DFT results

We ran HSE06+SOC on Ba2PdO3 (Immm, orthorhombic) and found that its undoped electrical conductivity over relaxation time at 900 K is 0.00046 ×10¹⁸ per Ω m s.
When Ba2ScTaS6 (P2_1/c, monoclinic) is calculated with HSE06+SOC, the undoped electrical conductivity over relaxation time at 900 K is 0.0018 ×10¹⁸ per Ω m s.
We ran r2SCAN+SOC on BaCaSn (Pnma, orthorhombic) (remark: The undoped crystal's own electrons and holes change the coefficient by 10 μV/K or more up to 10¹⁹ per cm³ at 600 K and up to 10²⁰ at 900 K, and the second set's often at heavier doping and lower temperature too. Those values, of which some even have their sign reversed, hang on the gap, and on giving electrons and holes the same relaxation time. r2SCAN usually makes a gap too narrow. HSE06 gives these bands a gap of 0.57 eV) and found that its undoped electrical conductivity over relaxation time at 300 K is 0.00031 ×10¹⁸ per Ω m s, its undoped electrical conductivity over relaxation time at 600 K is 0.072 ×10¹⁸ per Ω m s and its undoped electrical conductivity over relaxation time at 900 K is 0.53 ×10¹⁸ per Ω m s.
When Ag5AsSe4 (P1, triclinic) is calculated with HSE06+SOC, the undoped electrical conductivity over relaxation time at 900 K is 0.00061 ×10¹⁸ per Ω m s.
When BaAg2GeTe3S (P1, triclinic) is calculated with r2SCAN+SOC (remark: The undoped crystal's own electrons and holes change the coefficient by 10 μV/K or more up to 10¹⁹ per cm³ at 600 K and up to 10¹⁹ at 900 K, and the second set's often at heavier doping and lower temperature too. Those values, of which some even have their sign reversed, hang on the gap, and on giving electrons and holes the same relaxation time. r2SCAN usually makes a gap too narrow. HSE06 gives these bands a gap of 0.65 eV), the intrinsic conductivity per relaxation time σ/τ at 300 K along the least conductive axis is 0.0056 ×10¹⁸ per Ω m s, the intrinsic conductivity per relaxation time σ/τ at 600 K along the least conductive axis is 0.18 ×10¹⁸ per Ω m s and the intrinsic conductivity per relaxation time σ/τ at 900 K along the least conductive axis is 0.72 ×10¹⁸ per Ω m s.
We ran r2SCAN+SOC on Sr3As4 (Fdd2, orthorhombic) (remark: The undoped crystal's own electrons and holes change the coefficient by 10 μV/K or more up to 10¹⁸ per cm³ at 600 K and up to 10¹⁹ at 900 K, and the second set's often at heavier doping and lower temperature too. Those values, of which some even have their sign reversed, hang on the gap, and on giving electrons and holes the same relaxation time. r2SCAN usually makes a gap too narrow. HSE06 gives these bands a gap of 1.12 eV) and found that its intrinsic a-axis conductivity per unit relaxation time (σa/τ) at T = 600 K is 0.0034 ×10¹⁸ per Ω m s, its intrinsic a-axis conductivity per unit relaxation time (σa/τ) at T = 900 K is 0.087 ×10¹⁸ per Ω m s, its undoped conductivity σ along lattice vector b divided by scattering time τ at 600 K is 0.0022 ×10¹⁸ per Ω m s, its undoped conductivity σ along lattice vector b divided by scattering time τ at 900 K is 0.059 ×10¹⁸ per Ω m s, its σc/τ (undoped, 600 K) is 0.0028 ×10¹⁸ per Ω m s and its σc/τ (undoped, 900 K) is 0.078 ×10¹⁸ per Ω m s.
When CdSnSbP (Cc, monoclinic) is calculated with r2SCAN+SOC (remark: The undoped crystal's own electrons and holes change the coefficient by 10 μV/K or more up to 10¹⁸ per cm³ at 600 K and up to 10¹⁹ at 900 K, and the second set's often at heavier doping and lower temperature too. Those values, of which some even have their sign reversed, hang on the gap, and on giving electrons and holes the same relaxation time. r2SCAN usually makes a gap too narrow. HSE06 gives these bands a gap of 0.56 eV), the intrinsic conductivity per relaxation time σ/τ at 300 K along the least conductive axis is 0.0042 ×10¹⁸ per Ω m s, the intrinsic conductivity per relaxation time σ/τ at 600 K along the least conductive axis is 0.14 ×10¹⁸ per Ω m s and the intrinsic conductivity per relaxation time σ/τ at 900 K along the least conductive axis is 0.56 ×10¹⁸ per Ω m s.
When LaAgSnTe3 (P2_1/m, monoclinic) is calculated with HSE06+SOC, the undoped electrical conductivity over relaxation time at 600 K is 0.00012 ×10¹⁸ per Ω m s and the undoped electrical conductivity over relaxation time at 900 K is 0.0073 ×10¹⁸ per Ω m s.